Simulation summary

Crystal, Space group, System, Functional, Result
Fe2Sb, P-3m1, -, r2SCAN, density 8.15 g/cm³; energy above competing phases 87 meV/atom; cohesive energy 3.87 eV/atom; states at Fermi level 0.40 per eV per atom
Mg2Sn3Se7S, P213, -, r²SCAN+rVV10, energy of formation -0.74 eV/atom
Ti4InAlN2, Pmmn, (012) surface, r2SCAN, work function 3.72 eV
Bi2NbSc, P-3m1, -, r²SCAN+rVV10, density 8.96 g/cm³; energy above competing phases 203 meV/atom; cohesive energy 4.28 eV/atom; states at Fermi level 0.32 per eV per atom